Computed values

Q: What does r²SCAN give for an In atom (with a share of the trapped electrons; neighbours O at 2.09, 2.18, 2.19 and 2.33 Å; nearest metal Ga at 2.96 Å; 1.95 Å from the defect) at an O vacancy (charge 0; the missing O was bonded to 3 In and 1 Ga; nearest metals Ga at 1.8 Å, In at 2.0 Å, In at 2.0 Å, In at 2.8 Å and In at 3.6 Å) in amorphous In-Ga oxide (In:Ga = 1:2) (remark: not checked against measurements; a learned potential made the glass; with the core hole its sign may differ)?
A: The initial-state In 1s binding-energy shift (relative to its element's mean in the defect-free film) is 0.26 eV and the initial-state In 1s binding-energy shift (relative to the same atom without the defect) is 0.20 eV.

Q: What does PBEsol on r2SCAN geometries give for one impact of a neutral 25 eV Cl atom on Si(100)-(2×1):F with one F per dimer Si atom (vertical incidence, aimed 0.1 Å from the highest Si, line passing 0.59 Å from an F at z = +1.5 Å and 0.10 Å from an Si at z = 0 (z up from the top), slab 0 K, at the projectile's peak force) (remark: not checked against measurements; one trajectory, not a mean)?
A: The potential energy (relative to the slab at rest and the projectile far away) is 7.37 eV.

Task: estimate the r2SCAN with HSE06 band edges + a polaron self-interaction correction result for Er substituting for Sc (Er_Sc) in ordered Sc₀.₁₂₅Al₀.₈₇₅N [Cm] (alloy with ordered site occupancies).
Answer: zero phonon line (electron capture at charge +1) 4.59 eV, relaxation energy (electron capture at charge +1) 0.66 eV, mean phonon energy (electron capture at charge +1) 71 meV, lower bound on the Huang Rhys factor (electron capture at charge +1) 9.3, classical barrier to nonradiative capture (electron capture at charge +1) 5.90 eV and emission width at 300 K (electron capture at charge +1) 0.54 eV

Q: What does HSE give for B substituting for Al next to B substituting for Al (B_Al–B_Al) in AlN (charge +1, spin 1/2, about C1 symmetry, nucleus: B with 3 N at 1.52 Å, part of the defect, 2.84 Å from the atom with the most spin) (remark: in a test radical the isotropic part was over 25% off the all-electron value)?
A: The isotropic ¹¹B hyperfine coupling a is 0.14 MHz and the axial ¹¹B hyperfine coupling b (A∥ = a + 2b) is 0.78 MHz.

Q: What does TASK on r2SCAN geometries give for ZnO (space group P63mc) doped with 1.2×10²¹ cm⁻³ Mn (2.78% of the Zn sublattice) (periodically repeated neutral dopants, lattice constants fixed at the undoped r2SCAN values, no SOC) (remark: not checked against measurements)?
A: The band velocity relative to the undoped band's (corrected for the array's band folding, conduction band, at the level that one electron per dopant would reach) is 1, the spectral weight kept by the unfolded band (conduction band, at the level that one electron per dopant would reach) is 99 %, the share of the band on Mn (conduction band, at the level that one electron per dopant would reach) is 0.9 % and the share of the band on the replaced atom before doping (conduction band, at the level that one electron per dopant would reach) is 1.2 %.

Task: estimate the rev-vdW-DF2 result for Ir(acac)3* -> Ir(acac)2* + acac* on Ir(111), CO precoverage 3.7 per nm² (1.61 nm² cell, acac: acetylacetonate) (remark: this method missed its lab check on clean surfaces' barriers; DFT didn't follow the whole path).
Answer: activation barrier from the adsorbed reactant 1.27 eV

Q: What does r2SCAN+rVV10 give for a parallel-plate capacitor of wurtzite-type Al₀.₈₆B₀.₁₄N(0001) with both Ta(111) plates grounded (8 cation planes thick, ordered alloy with zigzag chains of the rarer cation, bcc Ta strained to fit the film, single domain, planes counted from the interface that the polarization points away from) (remark: not checked against measurements; an electrode reconstructed; an interface reacted)?
A: The mean cation Bader charge in cation plane 1 is 2.36 e, the mean cation Bader charge in cation plane 2 is 2.36 e, the mean cation Bader charge in cation plane 3 is 2.36 e, the mean cation Bader charge in cation plane 4 is 2.36 e, the mean cation Bader charge in cation plane 5 is 2.36 e and the mean cation Bader charge in cation plane 6 is 2.36 e.

Task: estimate the PBEsol ΔSCF on r2SCAN+rVV10 geometries result for a C atom (bonded to 3 H and Al; one of 2 alike) of intact adsorbed AlMe2Cl on clean m-HfO₂(001) (surface coverage 0.95 nm⁻²) (remark: its lab check passed, but had no case like this; the surface is metastable, as it has a lower form; a bond of the surface opens).
Answer: core-level C 1s binding energy (from the vacuum level of the adsorbate-free surface, calibrated to one measured line) 288.46 eV